Pb6SeS5 (C2/m) | r2SCAN+rVV10 | average self-force constant of Pb 51 N/m | average self-force constant of Se 66 N/m | average self-force constant of S 54 N/m
rock-salt CaTe (Fm-3m) | r2SCAN+rVV10 | average self-force constant of Ca 64 N/m | average self-force constant of Te 74 N/m
Y2Te3 (C2/m) | r2SCAN+rVV10 | average self-force constant of Y 102 N/m | average self-force constant of Te 85 N/m
Y4AgBiS8 (R3m) | r2SCAN+rVV10 | average self-force constant of Ag 35 N/m | average self-force constant of Y 143 N/m | average self-force constant of Bi 119 N/m | average self-force constant of S 105 N/m
Y3Sb5O12 (I-43m) | r2SCAN | average self-force constant of Y 219 N/m | average self-force constant of Sb 313 N/m | average self-force constant of O 185 N/m
Ta2Te3 (C2/m) | r2SCAN+rVV10 | average self-force constant of Ta 194 N/m | average self-force constant of Te 138 N/m
ilmenite-type ZnGeO3 (R-3) | r2SCAN | average self-force constant of Zn 146 N/m | average self-force constant of Ge 437 N/m | average self-force constant of O 253 N/m
rutile NiF2 (P42/mnm) | r2SCAN+U | average self-force constant of Ni 238 N/m | average self-force constant of F 133 N/m
K3EuV2O8 (P21/m) | r2SCAN | average self-force constant of K 40 N/m | average self-force constant of Eu 187 N/m | average self-force constant of V 820 N/m | average self-force constant of O 221 N/m
beta-Li3PO4 (Pmn21) | r2SCAN | average self-force constant of Li 81 N/m | average self-force constant of P 1033 N/m | average self-force constant of O 337 N/m
TmCoIn5 (P4/mmm) | r2SCAN | average self-force constant of Tm 104 N/m | average self-force constant of Co 106 N/m | average self-force constant of In 93 N/m
double perovskite Sr2AlNbO6 | r2SCAN | average self-force constant of Sr 107 N/m | average self-force constant of Al 283 N/m | average self-force constant of Nb 528 N/m | average self-force constant of O 210 N/m
layered Li2MnO3 (C2/m) | r2SCAN+U | average self-force constant of Li 62 N/m | average self-force constant of Mn 491 N/m | average self-force constant of O 225 N/m
IrSbSe4 (C2/m) | r2SCAN+rVV10 | average self-force constant of Ir 296 N/m | average self-force constant of Sb 184 N/m | average self-force constant of Se 141 N/m
Li2SeO4 (R-3) | r2SCAN | average self-force constant of Li 73 N/m | average self-force constant of Se 993 N/m | average self-force constant of O 278 N/m
ZrPdGe (Pnma) | r2SCAN | average self-force constant of Zr 157 N/m | average self-force constant of Pd 131 N/m | average self-force constant of Ge 175 N/m
AuAlTe2 (Ibam) | r2SCAN+rVV10 | average self-force constant of Au 83 N/m | average self-force constant of Al 132 N/m | average self-force constant of Te 129 N/m
Ag3Mg4F12 (Im-3) | r2SCAN | average self-force constant of Ag 96 N/m | average self-force constant of Mg 179 N/m | average self-force constant of F 99 N/m
Sr5Si2P6 (Pbam) | r2SCAN+rVV10 | average self-force constant of Sr 83 N/m | average self-force constant of Si 169 N/m | average self-force constant of P 120 N/m
K3OCl (Pnma) | r2SCAN+rVV10 | average self-force constant of K 39 N/m | average self-force constant of O 71 N/m | average self-force constant of Cl 26 N/m
ZnFe2F6 (P42/mnm) | r2SCAN+U | average self-force constant of Zn 172 N/m | average self-force constant of Fe 191 N/m | average self-force constant of F 107 N/m
SrYAuTe3 (P21/m) | r2SCAN+rVV10 | average self-force constant of Sr 59 N/m | average self-force constant of Y 102 N/m | average self-force constant of Au 34 N/m | average self-force constant of Te 86 N/m
PdGa5 (I4/mcm) | r2SCAN | average self-force constant of Pd 122 N/m | average self-force constant of Ga 74 N/m
double perovskite Sr2ErMoO6 | r2SCAN+U | average self-force constant of Sr 102 N/m | average self-force constant of Er 274 N/m | average self-force constant of Mo 486 N/m | average self-force constant of O 170 N/m